First-principles data

Within PBEsol+DMFT, trigonal Co3Pt2 in P-3m1 (ε_biax = +0.75% in the (0001) plane) is found to have a calculated band-gap energy of 0.00 eV. tetragonal La3Ni2N6 in I4/mmm (under 3 GPa) was studied in DFT (PBEsol), where its calculated band-gap energy equals 0.00 eV.